According to ωB97M-V/SMD//B3LYP-D4, acid attack by aqueous H₃O⁺ on the silicon nitride model cluster Si(NH₂)₃-NH₂ with hydrolysis of its Si–N bond (2 further explicit waters, etchant at 1 mol/L, associative path) (remark: this method missed its lab check) has a ΔG of the product complex vs. separated reactants (25 °C) of -151.7 kJ mol⁻¹.